{"compound": "AgSc15O16(SeO3)8", "space_group": "P1", "method": "r²SCAN", "remark": "the magnetic order is undecided", "largest atomic moment [μB]": 0.72, "magnetisation [T]": 0.03, "lead of parallel spins over the best other order [meV per magnetic atom]": 0.0}
{"compound": "Nb2Co21C6", "space_group": "Fm-3m", "method": "GGA-PBEsol", "density [g/cm³]": 9.19, "energy above competing phases [meV/atom]": 13, "states at Fermi level [per eV per atom]": 0.55}
{"compound": "CdZnGe2P4", "space_group": "I-4", "method": "DD-RSH-CAM with spin-orbit coupling", "theoretical excess of the least direct gap over the band gap by DD-RSH-CAM [eV]": 0.05}
{"compound": "wurtzite MgTe", "space_group": "P6_3mc", "method": "r²SCAN", "density [g/cm³]": 3.73, "energy above competing phases [meV/atom]": -526, "cohesive energy [eV/atom]": 3.05, "observed": "density 3.86 g/cm³ (wurtzite, calculated (X-ray) density); MgTe (phase not stated): cohesive energy 132 kcal/mol (four-coordinate structure)"}